Task: estimate the PBEsol result for rhombohedral ordered Ta₀.₅Nb₀.₅C (R3̄m).
Answer: ΔH_f -0.7 eV atom⁻¹

Q: What does LDA give for a sheet of BN (Fmm2) (3 layers)?
A: The VBM depth below vacuum is 6.0 eV.

Task: estimate the PET-MAD-S 1.6 (machine-learned potential) result for the (100) facet of tetragonal Al₄ZnCu (I422) (thickness t = 12.4 Å).
Answer: surface energy γ 1.2 J/m^2

Task: estimate the PBEsol result for the neutral fluorine interstitial (Fᵢ) in tetragonal TiZrHfGeO₈ (I4̄) (calculated in a cell of 24 atoms).
Answer: net spin magnetic moment per cell 1 μB and highest spin magnetic moment among all atomic sites 0.207 μB

Task: estimate the r2SCAN+D3(BJ) result for the (110) facet of rock-salt lanthanum monoselenide (Fm3̄m) (thickness t = 17.0 Å).
Answer: work function 2.3 eV

Task: estimate the r2SCAN+D3(BJ) result for the (100) surface of Al3PAs2 (I-4m2) (10.0 Å film) (remark: doubtful: it includes the strain energy of another functional's geometry).
Answer: surface energy γ 1.1 J/m^2

Q: What does WC give for the neutral cadmium vacancy (V_Cd) (site 1 of 6) in trigonal Cd₆S₃Se₂Te (P3m1) (vs. pure elements, 36 atoms/cell) (remark: doubtful: it includes the strain energy of another functional's geometry)?
A: The formation enthalpy is 3.8 eV.

Task: estimate the r2SCAN result for a silver-for-cadmium substitution (Ag_Cd) (site 2 of 3) in tetragonal Cd₁₁Ba (I4₁/amd) (1 in every 22 substituted) (remark: doubtful: the average over energy may be far from the value at the Fermi level itself, and can even change the other way).
Answer: D(E) averaged from about 0.4 eV below to about 0.4 eV above E_F 0.242 states/eV per atom

Task: estimate the HSE06@PBE result for tetragonal ordered HfSn₀.₅Ge₀.₅Si₂O₈ (P4̄m2).
Answer: calculated bandgap energy 3.0 eV

Task: estimate the r2SCAN+D3(BJ)+SOC result for a (100) slab of tellurium (Te) (thickness ≈ 11 Å).
Answer: work function 4.8 eV

Task: estimate the PBE result for rhombohedral InCuSSe (R3m) (remark: without LO-TO splitting).
Answer: top zone-centre optical mode 316 cm⁻¹

Q: What does r2SCAN+rVV10 give for a sheet of MnOF (Pnma) (2 layers)?
A: The D(E) averaged from about 0.2 eV below to about 0.2 eV above E_F is 0.165 states/eV per atom, the spin polarisation near the Fermi level is 100 % and the highest spin magnetic moment among all atomic sites is 3.804 μB.

Q: What does PBEsol give for the (112̄0) facet of hexagonal ordered Sn₀.₅Ge₀.₅ (P6₃/mmc) (thickness t = 9.7 Å) (remark: doubtful: it includes the strain energy of another functional's geometry)?
A: The surface energy γ is 0.7 J/m^2.

Q: What does PBEsol give for the (112̄0) facet of WC-type molybdenum phosphide (thickness t = 11.2 Å)?
A: The surface energy γ is 2.7 J/m^2.

Task: estimate the PBE result for the (100) surface of AgCuS (Cmcm) (3.9 Å film).
Answer: VBM depth below vacuum 5.3 eV

Task: estimate the PBE result for the (010) facet of orthorhombic WHfO₄ (Cmmm) (thickness t = 3.5 Å).
Answer: work function 4.5 eV

Q: What does MACE-MPA-0 (machine-learned potential) give for the neutral nitrogen interstitial (Nᵢ) in tetragonal Ni₆CoMn (P4/mmm) (vs. pure elements, 32 atoms/cell)?
A: The formation enthalpy is 0.4 eV.

Q: What does Buckingham (force field) give for the (100) facet of rutile titanium dioxide (P4₂/mnm) (thickness t = 4.6 Å)?
A: The surface energy γ is 2.1 J/m^2.
When TiO2 (rutile, P42/mnm) is measured, the mean surface energy is 2.2 J/m² (calorimetry).

Q: What does MS2 give for the neutral sulfur vacancy (V_S) (next to 1 Sn and 2 Zr) in orthorhombic SnZrS₄ (Imma) (calculated in a cell of 24 atoms)?
A: The net spin magnetic moment per cell is 0.000 μB and the highest spin magnetic moment among all atomic sites is 0.000 μB.

Task: estimate the PBEsol result for Pd2GeSi (Pmn21) (under -3% of biaxial strain in the (010) plane (on the ordered crystal's own axes)).
Answer: lattice constant a 3.330 Å, b-axis length 5.948 Å and lattice constant c 5.986 Å

Task: estimate the PBEsol result for the (001) surface of MnAs (Pnma) (6.0 Å film).
Answer: D(E) averaged from about 0.2 eV below to about 0.2 eV above E_F 0.769 states/eV per atom, spin polarisation near the Fermi level -32.15 % and highest spin magnetic moment among all atomic sites 2.757 μB

Q: What does PBEsol give for the neutral titanium vacancy (V_Ti) (site 1 of 2) in monoclinic ordered Zr₀.₅Ti₀.₅N (C2/m) (vs. pure elements, 24 atoms/cell)?
A: The formation enthalpy is 3.0 eV.

Task: estimate the PBE result for In4PAs2Sb (Pmm2).
Answer: ΔH_f -0.2 eV atom⁻¹

Q: What does revPBE+D3(BJ) give for a freestanding sheet of Ga₃TeSe₂?
A: The E_vac − E_CBM is 3.5 eV.